Computed values

Bi2O3 (Fd-3m) | r²SCAN | calculated density 8.54 g/cc | energy relative to competing phases 36 meV per atom | E_coh per atom 3.86 eV per atom; vs experimental value: Bi2O3 (P21/c): cohesive energy 1735.6 kJ/mol (298 K, enthalpy of atomisation at 298.15 K); Bi2O3 (bismite, P21/c): density 9 g/cm³